We ran DD-r2SCAN on interstitial C (C_i) in zincblende GaAs (total spin moment of 2 μB in the 0 charge state and 1 μB in the -1 charge state) (remark: the spin is unsure; such values missed their lab check) and found that its vertical photoionization energy (electron release from charge -1) is 0.66 eV and its vertical emission energy if radiative (hole capture at charge -1) is 0.68 eV.
We ran r2SCAN on HSE06 geometries on a substitutional Tc impurity at the Al site (Tc_Al) in α-Al2O3 (No. 167) (charge +3, spin 1/2, about C1 symmetry, nucleus: Tc with 6 O at 1.76 to 1.97 Å, part of the defect and with the most spin) (remark: transition-metal guests' couplings missed their lab check; the orbital term is left out, and may be large) and found that its isotropic ⁹⁹Tc hyperfine coupling a is -329 MHz and its axial ⁹⁹Tc hyperfine coupling b (A∥ = a + 2b) is -123 MHz.
We ran HSE06 on the As-Ti pair (As_Si–Ti_Si) in 4H-SiC (4H polytype, charge 0, spin 1/2, on the hexagonal site of Si and the quasi-cubic site of Si, about Cs symmetry, nucleus: Ti with 4 C at 2.01 to 2.13 Å, part of the defect and with the most spin) (remark: transition-metal guests' couplings missed their lab check; much of the isotropic part may be the PAW potential's error; the orbital term is left out, and may be large) and found that its principal ⁴⁷Ti hyperfine value (smallest in size) is 8.91 MHz, its principal ⁴⁷Ti hyperfine value (middle in size) is 24.6 MHz, its principal ⁴⁷Ti hyperfine value (largest in size) is 54.4 MHz and its core-polarization part of the isotropic ⁴⁷Ti hyperfine coupling is 47.0 MHz.
We ran r2SCAN ΔSCF on r2SCAN+rVV10 geometries on an N atom (in C2H6N; bonded to 2 C, and to 2 Ru of the surface) of the adsorbed product of the step SiMe3(NMe2) → SiMe3* + NMe2* on clean Ru(0001) surface (coverage = 0.99/nm2) (remark: not checked against measurements; the product may have lower forms) and found that its core-level N 1s binding-energy shift (relative to N bonded to 2 C and Si in gaseous SiMe3(NMe2), after adding the adsorbate-free surface's work function) is -0.25 eV.
We ran r2SCAN+rVV10 on the band of the rock of CH3 bonded to N (mixed with the antisymmetric deformation of CH3 bonded to N; the highest in wavenumber of 3 such; 4 modes per cell) at the reacting site after the step Ti(NMe2)4 → Ti(NMe2)3* + NMe2* on bare Ir(111) (1.0 nm² cell) (remark: such values missed their lab check in r2SCAN+rVV10; the product may have lower forms) and found that its harmonic wavenumber of the band's lowest mode is 1191 cm-1 and its harmonic wavenumber of the band's highest mode is 1266 cm-1.
We ran PBEsol on the band of the Hf-O stretch of O bonded to Hf and two In (one mode per cell) at the reacting site after the step HfCl4 → HfCl3* + Cl* on bare In2O3(111) (bixbyite, Ia-3) (cell area 1.8 nm²) (remark: not checked against measurements; the product may have lower forms) and found that its infrared intensity (per cell, field normal to the surface) is 110 km/mol.
We ran LAK on r2SCAN geometries on AlSb:Ge (F-43m, N_Ge = 5.4×10²⁰ cm⁻³, 3.12% of Sb sites) (periodic dopant array, charge state q = 0, cell fixed to the undoped r2SCAN+rVV10 lattice, no SOC) (remark: not checked against measurements) and found that its Fermi level below the valence band edge is 0.176 eV and its Fermi level below the conduction band edge is 1.791 eV.
When a free-standing 1.05 nm thick (11-20) film of Pd2Al3 (P-3m1) (5 atomic layers, 300 K, current along [1-100]) is calculated with PBEsol on rescaled r2SCAN geometries (remark: not checked against measurements), the ballistic conductance per width (Fermi level shifted by -0.2 eV) is 8.31 G₀/nm, the ballistic conductance per width (Fermi level shifted by -0.1 eV) is 7.65 G₀/nm, the ballistic conductance per width (Fermi level shifted by +0.1 eV) is 6.44 G₀/nm and the ballistic conductance per width (Fermi level shifted by +0.2 eV) is 6.23 G₀/nm.
When the C-P pair (C_S–P_S) in 2H-MoS2 (No. 194) (2H polytype, at the measured lattice, charge -1, atom: C with 3 Mo at 2.01 Å and 1 P at 2.10 Å, part of the defect) is calculated with PBEsol ΔSCF on r2SCAN geometries (remark: such values missed their lab check), the core-level C 1s binding-energy shift (relative to C on S's site at charge -2) is 1.66 eV.
When a substitutional Pt impurity at the Al site (Pt_Al) in ordered Sc0.125Al0.875N (No. 8) (ordered-alloy cell, site 2a, N coordination number 4, mean distance to these N atoms 1.91 Å, with elemental reference states as the atomic chemical potentials) is calculated with HSE06 (remark: a hybrid suits this metal reservoir poorly; not checked against measurements), the formation energy with Fermi level at valence band top (charge -2) is 13.04 eV and the formation energy with Fermi level at valence band top (charge -3) is 17.02 eV.
We ran PBEsol on HSE06 geometries on Pt on Zr's site in monoclinic ZrO2 (P21/c) (charge +1, spin 1/2, about C1 symmetry, nucleus: Zr with 7 O at 2.03 to 2.38 Å, 2.38 Å from the atom with the most spin) and found that its net spin on the atom (in its Voronoi cell) is -0.004 electrons.
We ran optB86b-vdW on r2SCAN geometries on interstitial Os in VN (P-6m2) (remark: not checked against measurements; it pushes an atom of V off its site) and found that its solution energy (against bulk Os) is 12.81 eV.
We ran r2SCAN+rVV10 on rev-vdW-DF2 geometries on an ordered monolayer of the carboxylic acid C19H38O2 (R-COOH → RCOO* + ½ H2, R = octadecyl) on bare Nb(110) surface (remark: this kind of calculation missed its lab check; at one density or more, a carboxylate has bent over, and binds through its carbon too) and found that its packing density with the lowest energy per molecule (out of 3.72, 4.34 and 5.21) is 3.72 molecules/nm².
When solid In(C9H16NO2)3 (C9H16NO2 has SMILES CCOCCN=C(C)C=C(C)[O-]) (hypothetical molecular crystal, P21/c, primitive cell containing 4 f.u., structure prototype: the Ga analog) is calculated with PBE0-D4//rev-vdW-DF2 (remark: the same calculation in rev-vdW-DF2 missed its lab check on differences between like compounds), the static sublimation energy (no vibrations) is 144.0 kJ/mol, the sublimation enthalpy at 298 K (estimated as the static energy minus 2RT) is 139.1 kJ/mol and the D4 dispersion part of the static sublimation energy is 163.5 kJ/mol.
We ran RPBE on r2SCAN geometries on a substitutional Na impurity at the Al site (Na_Al) in AuAl2 (No. 225) (chemical-potential range limited by precipitation of the pure elements or by vacancies forming spontaneously, without other compounds as competing phases) (remark: not checked against measurements) and found that its solution energy (Au-rich, Na from bulk Na) is 0.50 eV and its solution energy (Al-rich, Na from bulk Na) is 1.13 eV.
When Zn on Sb's site in stibnite Sb2S3 (Pnma) (on the 4c site with 6 S neighbours at a mean 2.84 Å) is calculated with DD-RSH-CAM, the distance from the Zn atom to its nearest neighbour, S (charge +1) is 2.35 Å, the displacement of the Zn atom from the lattice site (charge +1) is 0.76 Å, the distance from the Zn atom to its nearest neighbour, S (charge -1) is 2.30 Å and the displacement of the Zn atom from the lattice site (charge -1) is 0.98 Å.
We ran transition-state theory on r2SCAN+rVV10 on the etch step (*Ge)2(*GeH)Ge(SH) + HF(g) + HF(g) → (*Ge)2GeF(SH) + *GeH2 + HF(g) (HF breaking the Ge-Ge dimer bond, with a second HF as the proton's relay) on Ge(100)-(2×1), with one SH and one H on each dimer, and every SH on the same side of the row (at a site where one Ge atom starts bonded to S at 2.26, Ge at 2.45, Ge at 2.46, Ge at 2.50 Å, 1.28 nm² cell) (remark: this method missed its lab check on barriers; the relay never takes the proton) and found that its log10 of the rate constant of crossing the barrier in s⁻¹ (from the adsorbed state, 25 °C) is -14.6, its log10 of the rate constant of crossing the barrier in s⁻¹ (from the adsorbed state, 250 °C) is -2.6 and its log10 of the rate constant of crossing the barrier in s⁻¹ (from the adsorbed state, 600 °C) is 3.8.
We ran LAK ΔSCF on r2SCAN geometries on an O atom (of a hydroxyl; neighbours Ga at 1.97 Å (which has 5 O), Ga at 2.08 Å (5 O), Ga at 2.11 Å (5 O); H at 0.990 Å; 0.99 Å from the defect) at interstitial H (charge -1; as a hydroxyl; nearest metals Ga at 2.3 Å, Ga at 2.5 Å, Ga at 2.5 Å, Ga at 2.6 Å and Ga at 2.7 Å) in amorphous multicomponent oxide with In, Ga and Zn cations in a mole ratio of 1:4:1 (remark: a learned potential made the glass; it may ionize in a larger cell; metals trap two of the electrons, and in HSE06 such forms are almost never as stable as charge +1; without the cell's charged background, about 0.2 eV higher per unit of positive charge) and found that its core-level O 1s binding-energy shift (relative to its element's mean in the defect-free film) is 1.35 eV.
When C on O's site next to Si on Hf's site in HfZrO4 (Pc) (polar orthorhombic phase, Hf and Zr in alternate (001) planes, charge -1, spin 1/2, on the O site with 2 Hf and 2 Zr at a mean 2.19 Å, about C1 symmetry, nucleus: Zr with 6 O at 2.04 to 2.28 Å and 1 C at 2.33 Å, 2.33 Å from the atom with the most spin) is calculated with HSE06 (remark: this charge is never the stable one; the isotropic part lacks core polarization), the axial ⁹¹Zr hyperfine coupling b (A∥ = a + 2b) is -6.84 MHz.
When interstitial H near the interface of Si3N4 on GaN(1-100) (1.3 Å into the amorphous Si3N4 from interface 2, bonded to 1 N at charge +1, bonded to 1 Si at charge -1, Fermi level at the VBM of GaN, against H2 molecules) is calculated with HISS (remark: one site in one model; its depth differs with its charge; not checked against measurements), the formation energy (charge +1) is -3.71 eV.
When an O atom (neighbours Ga at 1.89 Å (which has 4 O), Zn at 2.01 Å (4 O), Zn at 2.15 Å (3 O), In at 2.21 Å (6 O); 2.66 Å from the defect) at interstitial H (charge -1; as H on metal; nearest metals Zn at 1.6 Å, Zn at 1.7 Å, In at 3.1 Å, In at 3.4 Å and Zn at 3.4 Å) in amorphous In-Ga-Zn oxide (In:Ga:Zn = 5:1:6) is calculated with r2SCAN (remark: not checked against measurements; a learned potential made the glass; usually not the lowest form at this charge; includes a lasting rearrangement of the glass; without the cell's charged background, about 0.2 eV higher per unit of positive charge; with the core hole its sign may differ), the initial-state O 1s binding-energy shift (relative to its element's mean in the defect-free film) is 0.45 eV and the initial-state O 1s binding-energy shift (relative to the same atom without the defect) is 0.54 eV.
When the reaction HF(g) → HF(surface, split or whole) on HF/fluorinated anatase TiO2(001) at 6.2 HF per nm², with 4.7 terminal F per nm² (1.28 nm² surface cell) is calculated with rev-vdW-DF2//r2SCAN+rVV10 (remark: not checked against measurements; a rebuilt layer, which a real surface needn't reach), the mean reaction energy (from zero up to this coverage) is -1.05 eV and the mean reaction energy (from 4.7 per nm² up to this coverage) is -0.91 eV.
When a pair of nitrogen interstitials in RuAl (No. 221) (CsCl-type structure, 108-site supercell, separation 4.24 Å, 1 shared host neighbour, each N with 2 Al and 4 Ru neighbours) is calculated with r2SCAN, the change in the relaxation volume on pairing is 0.2 Å³, the largest displacement of a host atom is 0.33 Å, the Bader charge of N is -1.70 e and the shortest N-Al distance is 1.82 Å.
When chlorine trapped by the hafnium vacancy in HfB2 (No. 191) (Cl coordinated by 4 B and 2 Hf) is calculated with r2SCAN, the shortest Cl-B distance is 1.96 Å, the shortest Cl-Hf distance is 2.46 Å and the distance of Cl from the nearest ideal Hf site (a vacated one) is 0.84 Å.
When a thin-film GaN(0001) capacitor (wurtzite phase, NbO2-terminated SrNbO3(001) electrodes, short-circuited) (8 cation planes, cubic perovskite SrNbO3 adopting the film's in-plane lattice, monodomain film) is calculated with r2SCAN+rVV10 (remark: not checked against measurements; an interface reacted), the out-of-plane zero-field polarization of the structure in the film's middle (counted from the layered hexagonal structure) is 134.2 μC/cm² and the out-of-plane strain in the film's middle (relative to the bulk at the same in-plane lattice) is -0.1 %.
We ran PBEsol on the band of the rock of CH3 bonded to Ga (2 modes per cell) at the reacting site after the step AlMe2* → AlMe* + Me* (earlier: AlMe3 monomer dissociates at its bond to Me) on uncovered amorphous InGaZnO4 (cell area 1.2 nm²) (remark: not checked against measurements; one small patch, and a learned potential made the glass; the product may have lower forms) and found that its infrared intensity (per cell, field normal to the surface) is 2.0 km/mol.
We ran r2SCAN on an O atom (bonded to 2 In, 1 Ga and 1 Zn; 3.42 Å from the defect) at interstitial H (charge -1; as a hydroxyl; nearest metals Ga at 2.3 Å, Zn at 2.4 Å, Zn at 2.7 Å, In at 2.8 Å and Ga at 2.8 Å) in amorphous multicomponent oxide with In, Ga and Zn cations in a mole ratio of 1:3:2 (remark: such values missed their lab check; a learned potential made the glass; metals trap two of the electrons, and in HSE06 such forms are almost never as stable as charge +1; includes a lasting rearrangement of the glass) and found that its quadrupole coupling C_Q of ¹⁷O is 3.03 MHz and its field-gradient asymmetry η is 0.53.
When an extra He atom in amorphous Ta4N5 (in one cell, at the most stable site, with nearby atoms N 2.39, N 2.48, N 2.50, N 2.51, N 2.52, Ta 2.57, Ta 2.93, Ta 2.96, Ta 3.08, Ta 3.24 Å away, without zero-point energy) is calculated with PBEsol on rescaled r2SCAN geometries (remark: not checked against measurements; a learned potential made the glass), the solution energy at the most stable site (per atom, from He gas) is 0.63 eV.
We ran B3LYP-D4/C-PCM on the first transition state in the aqueous acid hydrolysis of the Si-O bond of Si(OH)2F-OSi(OH)3 (a cluster model of SiO2) with H3O⁺ (2 further explicit waters, etchant at 1 mol/L, associative path; at this point: Si-O forms) and found that its Si-O distance (bond to the leaving group) is 1.622 Å, its magnitude of the imaginary frequency is 144 cm-1, its Si-O distance (forming bond) is 2.242 Å and its angle between the forming bond and the bond to the leaving group is 82 degrees.
When the cleavage of the Ta–O bond by aqueous F⁻ in the TaO(OH)2-OTaO(OH)2 cluster model of Ta2O5 (plus 6 explicit H2O, etchant conc. 1 M, route beginning with attachment of the incoming group to the metal) is calculated with r2SCAN-D4/SMD//B3LYP-D4 (remark: this method missed its lab check; includes the metal's uptake of water; the metal may hold too few waters; forms with a further bridge, which can be much lower, were left out), the Gibbs energy of the reactant complex relative to the separated reactants (25 °C) is -104.4 kJ/mol, the Gibbs energy of the first transition state relative to the separated reactants (Ta-F forms, 25 °C) is -89.0 kJ/mol, the Gibbs energy of the first intermediate relative to the separated reactants (with the bond whole and a new group other than water on the metal, 25 °C) is -134.0 kJ/mol, the Gibbs energy of the second transition state relative to the separated reactants (H transfer, 25 °C) is -105.1 kJ/mol, the Gibbs energy of the second intermediate relative to the separated reactants (with the bond whole and a new group other than water on the metal, 25 °C) is -113.6 kJ/mol and the Gibbs energy of the third transition state relative to the separated reactants (Ta-O breaks, 25 °C) is -82.8 kJ/mol.
We ran r2SCAN+rVV10 on RuCp2 adsorbed on α-cristobalite SiO2(101) with 4.9 Cl per nm² (non-dissociative adsorption, θ = 0.61 nm⁻²) and found that its net Bader charge on the adsorbate is 0.01 e and its vacuum level shift on adsorption is -0.07 eV.
When a substitutional F impurity at the O site (F_O) in cubic Y2O3 (No. 206) (μ_tot(q = 0) = 1 μB, μ_tot(q = -1) = 0 μB, q = -1 in a metastable atomic configuration) is calculated with DD-r2SCAN (remark: the host itself traps this carrier about as well), the transition level above valence band (0/-1) is 6.38 eV and the transition level below conduction band (0/-1) is 0.44 eV.